Simulation summary

ordered Hf0.5Zr0.5Cu2Al (space group #187) / r2SCAN / Im ε_inter at ħω = 0.5 eV 15 / Im ε_inter at ħω = 0.75 eV 18 / Im ε_inter at ħω = 1 eV 18 / Im ε_inter at ħω = 1.25 eV 20 / Im ε_inter at ħω = 1.5 eV 22 / Im ε_inter at ħω = 2 eV 21
YCo2BP (space group #107) / r2SCAN / Im ε_inter at ħω = 3 eV 10 / Im ε_inter at ħω = 5 eV 9.4
Sr3Sc2Bi4 (space group #12) / r2SCAN+rVV10 / Im ε_inter at ħω = 3 eV 9.1 / Im ε_inter at ħω = 5 eV 8.8
YNi4In (space group #216) / r2SCAN / Im ε_inter at ħω = 0.5 eV 126 / Im ε_inter at ħω = 0.75 eV 60 / Im ε_inter at ħω = 1 eV 50 / Im ε_inter at ħω = 1.25 eV 38 / Im ε_inter at ħω = 1.5 eV 29 / Im ε_inter at ħω = 2 eV 12
La4IrSn (space group #15) / r2SCAN / Im ε_inter at ħω = 0.5 eV 56 / Im ε_inter at ħω = 0.75 eV 47 / Im ε_inter at ħω = 1 eV 35 / Im ε_inter at ħω = 1.25 eV 28 / Im ε_inter at ħω = 1.5 eV 22 / Im ε_inter at ħω = 2 eV 21
AgZn14Al (space group #38) / r2SCAN / Im ε_inter at ħω = 3 eV 9.4 / Im ε_inter at ħω = 5 eV 1.8
CuIn4 (space group #139) / r2SCAN / Im ε_inter at ħω = 0.5 eV 92 / Im ε_inter at ħω = 0.75 eV 82 / Im ε_inter at ħω = 1 eV 55 / Im ε_inter at ħω = 1.25 eV 39 / Im ε_inter at ħω = 1.5 eV 47 / Im ε_inter at ħω = 2 eV 20
CaY4In5 (space group P4/mmm) / r2SCAN / Im ε_inter at ħω = 0.5 eV 34 / Im ε_inter at ħω = 0.75 eV 29 / Im ε_inter at ħω = 1 eV 31 / Im ε_inter at ħω = 1.25 eV 37 / Im ε_inter at ħω = 1.5 eV 31 / Im ε_inter at ħω = 2 eV 24